Calculated properties

DFT-r2SCAN run on Y2CSe (space group R-3m), (0001) surface, ending in half a plane of Se over Y finished: surface formation energy = 1.4 J m-2
DFT-r2SCAN run on scandium iridium oxide (Sc2IrO6) (space group #136), (1 0 0) facet, O-terminated, with 2 O beneath finished: surface formation energy = 1.3 J m-2
DFT-r2SCAN run on sodium tin sulfide (NaSnS2) (space group #166), (10-14) facet, NaSnS2-terminated, with NaSnS2 beneath finished: surface formation energy = 0.1 J m-2
r2SCAN+U run on nickel(II) pyrovanadate (Ni2V2O7) (space group #14), (0 0 1) facet, terminated by O (out of NiVO), with half a layer of O, NiV (out of NiVO) and O beneath finished: surface formation energy = 0.9 J m-2
r2SCAN+rVV10 run on strontium yttrium silver telluride (SrYAgTe3) (space group #63), (0 1 1) facet, Ag-terminated, with Te beneath finished: surface formation energy = 0.5 J m-2
DFT-r2SCAN run on intermetallic Sc8CoCu2 (space group #12), (0 1 0) facet, Sc8CoCu2-terminated, with Sc8CoCu2 beneath finished: surface formation energy = 1.3 J m-2
r2SCAN+U run on 6H-Ba3NiRu2O9, (0001) facet, terminated by half a layer of Ni, with BaO3 beneath finished: surface formation energy = 1.0 J m-2
DFT-r2SCAN run on alpha-dilithium oxide, (3 3 1) facet, Li-terminated, with O beneath finished: surface formation energy = 0.9 J m-2
DFT-r2SCAN run on ferruccite (sodium borofluoride) (space group #63), (0 0 1) facet, F-terminated, with NaBF2 beneath finished: surface formation energy = 0.2 J m-2
r2SCAN+U run on mullite-type Bi2Fe2Ga2O9, (0 0 1) facet, terminated by half a layer of Bi2O2, with 2 O beneath finished: surface formation energy = 0.8 J m-2
DFT-r2SCAN run on MnP-type molybdenum monoarsenide, (1 0 0) facet, As-terminated, with Mo beneath finished: surface formation energy = 1.7 J m-2
DFT-r2SCAN run on CoZn13 (space group C2/m), (001) surface, ending in half a plane of Zn over Zn and 2 Zn finished: surface formation energy = 1.2 J m-2
r2SCAN+rVV10 run on La6Sb5Te (space group #12), (1 3 1) facet, La6Sb5Te-terminated, with La6Sb5Te beneath finished: surface formation energy = 0.7 J m-2
DFT-r2SCAN run on ramsdellite titanium(IV) oxide (space group #62), (0 0 1) facet, O-terminated, with O and Ti beneath finished: surface formation energy = 0.6 J m-2 [experiment: TiO2 (rutile, P42/mnm): mean surface energy 2.2 J/m² (calorimetry)]
DFT-r2SCAN run on TaON (space group C2/m), (100) surface, ending in N over Ta finished: surface formation energy = 1.1 J m-2
r2SCAN+U run on Ni3Se4O10Cl2 (space group #12), (0 1 0) facet, terminated by half a layer of NiCl2, with 3 O beneath finished: surface formation energy = 0.4 J m-2
r2SCAN+rVV10 run on BaInP (space group Pnma), (101) surface, ending in BaP over Ba finished: surface formation energy = 0.8 J m-2
DFT-r2SCAN run on TiIrSi (space group Pnma), (001) surface, ending in Ti over Si finished: surface formation energy = 2.7 J m-2
r2SCAN+rVV10 run on NbS3-HP (space group P21/m), (10-1) surface, ending in S over 2 S finished: surface formation energy = 0.2 J m-2
DFT-r2SCAN run on lanthanum nickel ruthenium silicide (LaNiRuSi2) (space group #119), (0 0 1) facet, terminated by half a layer of La, with Si beneath finished: surface formation energy = 1.4 J m-2
DFT-r2SCAN run on Ta10Ga6C (space group P-31m), (10-10) surface, ending in 2 Ga over 2 Ta finished: surface formation energy = 2.3 J m-2
DFT-r2SCAN run on barium tin oxide (Ba3Sn2O7) (space group #139), (0 0 1) facet, O-terminated, with Ba beneath finished: surface formation energy = 0.5 J m-2
DFT-r2SCAN run on lanthanum tin oxide (La2SnO5) (space group #62), (1 0 0) facet, terminated by 2 O, with LaSnO beneath finished: surface formation energy = 1.1 J m-2
DFT-r2SCAN run on tantalum manganese boride (TaMn2B4) (space group #71), (0 1 1) facet, terminated by half a layer of Ta, with Mn beneath finished: surface formation energy = 3.4 J m-2